Formula; Symmetry; Case; Method; Remark; Result
Sn2CdSeTe2 (010); P21/m; 4.4 Å thick layer; PBE; -; ionization energy 4.98 eV
C5Si7; P3m1; H at the C position (site 5 of 5), 5% H doping; LDA; doubtful: the cells may differ in a second way, such as a distortion that only some of them made, so their differences needn't come from the stated change; N(E) within ~0.4 eV of E_F 0.160 states/eV per atom